DFT results

According to DFT (PBE), the (11-20) surface plane of GaAl2P3 (space group P3m1, trigonal) (3.9-Å-thick slab) has a surface formation energy of 0.66 J/m^2. According to DFT (PBEsol), the (110) surface plane of MnCoNi2B2 (space group Fmm2, orthorhombic) (3.6-Å-thick slab) has a surface formation energy of 2.76 J/m^2. According to DFT-LDA, the (110) surface plane of CsTlClI (space group P4mm, tetragonal) (10.6-Å-thick slab) (remark: doubtful: it includes the strain energy of another functional's geometry) has a surface formation energy of 0.13 J/m^2. At the PBEsol+U level, the (100) surface plane of layered perovskite LiLaTiO4 (3.8-Å-thick slab) (remark: doubtful: it includes the strain energy of another functional's geometry) shows a surface formation energy of 0.93 J/m^2.